First-principles data

compound	symmetry	system	functional	remark	net spin moment [Bohr magnetons per atom]	experiment
HfO4V	P-42_1m, no. 113	moments aligned ferromagnetically	TPSS	-	0.17	-
Se2V	-	ultrathin sheet	GGA-PBE	doubtful	0.23	-
K3GdF6	P21/c	-	PBE+U	-	0.70	-
C4SiTi6V	P-6m2, no. 187	+3% biaxial (10-10) strain at constant perpendicular cell length	SCAN	-	0.12	-
EuGe4Ir6	P-6m2, no. 187	-	PBE+U	-	0.63	-
MnNi3PdPt3	P4mm, no. 99	-	r²SCAN	-	0.88	-
Co	Fm-3m, no. 225	-	GGA-PBE	-	1.62	saturation moment per atom 1.75 μB (fcc, 0 K)
Ba2FeO6V	Pmm2, no. 25	-	GGA-PBE	-	0.40	-
ordered CrCo2Ga0.75Al0.25	R-3m, no. 166	-	GGA-PBE	-	0.75	-
NbO4Ti	P-4m2, no. 115	-	PW91	-	0.15	-
F4KNaNi	I4mm, no. 107	(001)-plane biaxial strain: +1.2%	GGA-PBEsol	-	0.29	-
O2V	Pnma, no. 62	-	SCAN	-	0.33	-